DFT results

According to r²SCAN+rVV10, MoCl5 adsorbed on a full inhibitor layer of aniline (bound by aniline → C6H6N* + H*; 3.6 per nm²), less one molecule per cell, on clean (111) face of CoSi<sub>2</sub> exposing a Si-Co-Si triple layer (lateral cell area: 1.10 nm²) has a minimum interatomic distance between Mo of the adsorbed molecule and N of the inhibitor layer of 2.37 angstrom, a shortest Cl–Si distance between the molecule and the surface (Cl in the molecule, Si in the surface) of 2.17 angstrom, a height of the precursor Mo atom above the topmost heavy atom of the undisturbed layer of -1.4 angstrom and a net charge of the adsorbed molecule by Bader charge analysis of -1.39 e.